Crystal, Symmetry, Case, Functional, Remark, Result
amorphous form of InGaZnO4, -, "O atom (neighbours Ga at 1.81 Å (which has 4 O), Zn at 1.97 Å (5 O), In at 2.10 Å (4 O); 3.81 Å from the defect) at interstitial H (charge -1; as H on metal; nearest metals Ga at 1.8 Å, In at 2.0 Å, Zn at 2.3 Å, Ga at 2.9 Å and In at 3.2 Å)", HSE06 ΔSCF on r2SCAN geometries, "not checked against measurements; a learned potential made the glass; usually not the lowest form at this charge; includes a lasting rearrangement of the glass; without the cell's charged background, about 0.2 eV higher per unit of positive charge", core-level O 1s binding-energy shift (relative to its element's mean in the defect-free film) -0.11 eV
gas-phase reaction AlH(CH3)Cl → Al(CH3)Cl + H, -, -, r2SCAN-D4//PBE0-D3(BJ), not checked against measurements, reaction enthalpy at 298 K 335.2 kJ/mol
step in which adsorbed RuCl4 and adsorbed H react to give adsorbed RuCl3 and adsorbed HCl on Ru(0001), -, -, rev-vdW-DF2, "this method missed its lab check; probably too high; only an estimate, as no saddle converged; the top lies below the separated reactants or products", activation barrier from the separately adsorbed reactants 1.76 eV
H at the Σ5 (210)/[001] symmetric tilt GB in body-centred cubic Mo, -, one solute atom per 0.89 nm², r2SCAN, not checked against measurements, free-surface segregation energy from an interstitial site in bulk Mo (negative if bound) (solute at its most stable site on either fracture surface) -1.61 eV
gaseous Ta(NtBu)⁻, -, "triplet, anion of: (tert-butylimido)tantalum", ωB97X-D3(BJ), -, Ta-N distance 1.792 Å
"one Mo atom on free-standing monolayer 1T-PtSe2 with two Se vacancies, one in each face and as close as they can be", -, "where it lands, in a periodic sheet of 46 atoms", r2SCAN+rVV10, -, highest filled level relative to the vacuum (on the atom's side) -5.40 eV; lowest empty level relative to the vacuum (on the atom's side) -4.78 eV
m-HfO2, -, "O_i–O_i, in its lowest form at each charge", r2SCAN, the supercell may bias an open shell's anisotropy; not checked against measurements, "slope of the formation energy with tensile biaxial strain in the (001) plane (charge +1, Fermi level at the valence band top) -97 meV/%; slope of the formation energy with tensile strain under uniaxial stress along [100] (charge +1, Fermi level at the valence band top) -15 meV/%"
a-SiO2 (4.1 OH/nm²), -, "reaction O-H* + HfCp2Cl2 → O-Hf(C5H5)Cl2* + CpH (HfCp2Cl2 = dichlorobis(cyclopentadienyl)hafnium) at a full inhibitor layer of bis(dimethylamino)dimethylsilane (bound by SiMe2(NMe2)2 + H* → SiC4H12N* + C2H7N; 2.1 per nm²), less one molecule per cell,, 1.45 nm² cell, gas at 10 Pa", transition-state theory on rev-vdW-DF2//r2SCAN+rVV10, not checked against measurements; one patch of a glass that a learned potential made; the reference layer relaxed to a lower form; the slab has a lower form; with estimated vibrations, log10 of the rate constant of the reaction from the adsorbed state in s⁻¹ (250 °C) -1.7
CoSi, P213, Co vacancy, PBEsol + defect scattering theory, "not checked against measurements; only the initial slope, as a whole at.% may add far less", residual resistivity in the dilute limit 123 μΩ cm per at.%
"Si0.5Ge0.5(100)-(2×1), with one F on each dimer atom", -, "etch step (*Si)GeF3 + F(g) → *Si• + GeF4(g) (F• breaking the last Ge-Si back bond, from the Ge side; once the site has reacted with 2 F2), at a site where one Ge atom starts bonded to F at 1.70, F at 1.74, F at 1.75, Si at 2.38 Å, 1.22 nm² cell", r2SCAN+rVV10, one random arrangement of the alloy, zero-point correction to the reaction energy (from the separated reactants to the separated products) 0.04 eV
an isolated pair of neutral Na and Cs atoms, -, "lowest electronic state found, classical scattering by the repulsive part of the potential, by centre-of-mass energy", scalar-relativistic PBE0, not checked against measurements; the basis may hold a barely bound electron too tightly, momentum-transfer cross section (at 3000 eV) 0.528 Å²
SiCl4 adsorbed on graphite(0001), -, "coverage 0.77 per nm², intact", r2SCAN+rVV10, -, shortest nonbonded distance from adsorbate Cl to surface C 3.48 Å; largest change in Si-Cl bond length on adsorption 0.000 Å